{"formula": "CsRbTe", "sg": "P4/nmm", "xc": "WC", "remark": "doubtful", "hole mass (harmonic mean over directions) [m_e]": 2.419}
{"formula": "Fr2NaGaCl3F3", "sg": "Fmm2", "xc": "r2SCAN", "hole mass (harmonic mean over directions) [m_e]": 1.292, "highest zone-centre vibration of the computed cell [cm⁻¹]": 527.2}
{"formula": "Mg4MoTeO10", "sg": "Amm2", "xc": "GAM", "hole mass (harmonic mean over directions) [m_e]": 2.116, "highest zone-centre vibration of the computed cell [cm⁻¹]": 805.2}
{"formula": "Mg6GeO8", "sg": "Fm-3m, cubic", "xc": "TPSS", "hole mass (harmonic mean over directions) [m_e]": 1.098}
{"formula": "MgAu2SiSe4", "sg": "Pmn21, orthorhombic", "xc": "SOGGA11", "remark": "doubtful", "hole mass (harmonic mean over directions) [m_e]": 0.631}
{"formula": "calcium trisulfide (CaS3)", "sg": "Aea2, orthorhombic", "xc": "SOGGA", "hole mass (harmonic mean over directions) [m_e]": 0.583}
{"formula": "BaO4IBr", "sg": "Aea2, orthorhombic", "xc": "AM05", "hole mass (harmonic mean over directions) [m_e]": 1.492}
{"formula": "AgAuPbO2", "sg": "C2/c, monoclinic", "xc": "LAK", "hole mass (harmonic mean over directions) [m_e]": 0.606}
{"formula": "CsRbCaCl4", "sg": "I4mm, tetragonal", "xc": "LDA", "hole mass (harmonic mean over directions) [m_e]": 2.540}
{"formula": "CsAgCaTe2", "sg": "I-4m2, tetragonal", "xc": "PBEsol", "hole mass (harmonic mean over directions) [m_e]": 0.605, "shear modulus (Hill average) [GPa]": 10.31, "Young's modulus (Hill average) [GPa]": 26.22, "elastic constant C11 [GPa]": 39.02, "elastic constant C12 [GPa]": 13.11}
{"formula": "LiBeP", "sg": "P4/nmm, tetragonal", "case": "under uniaxial strain of +1.5% in the [001] direction", "xc": "LDA", "hole mass (harmonic mean over directions) [m_e]": 0.354}
{"formula": "Sn3GeS8", "sg": "C2, monoclinic", "xc": "LDA", "remark": "doubtful: it relaxed to a cell whose proportions differ from the given one's by over 8%", "hole mass (harmonic mean over directions) [m_e]": 0.535, "shear modulus (Hill average) [GPa]": 13.64, "Young's modulus (Hill average) [GPa]": 34.31, "highest zone-centre vibration of the computed cell [cm⁻¹]": 389.8, "energy of mixing from GeS2 and SnS2 in the I-42d structure [meV/atom]": 0.571, "Poisson's ratio (Hill average)": 0.257}
{"formula": "Sb6O8S", "sg": "R-3, rhombohedral", "xc": "LDA", "hole mass (harmonic mean over directions) [m_e]": 0.982}
{"formula": "ScAgF4", "sg": "P4/mmm, tetragonal", "xc": "r²SCAN+D3(BJ)-ATM", "remark": "doubtful", "hole mass (harmonic mean over directions) [m_e]": 4.569}
{"formula": "Rb2TeBrCl5", "sg": "Cm", "xc": "r²SCAN+D3(BJ)-ATM", "hole mass (harmonic mean over directions) [m_e]": 1.803}
{"formula": "Cs2YLuS4", "sg": "P-3m1, trigonal", "xc": "TM", "hole mass (harmonic mean over directions) [m_e]": 0.671}